compound	space group	system	method	E_vac − E_VBM [eV]
Ga2AlPAs2	Imm2	(010) surface, 11.9 Å film	HLE16	6.51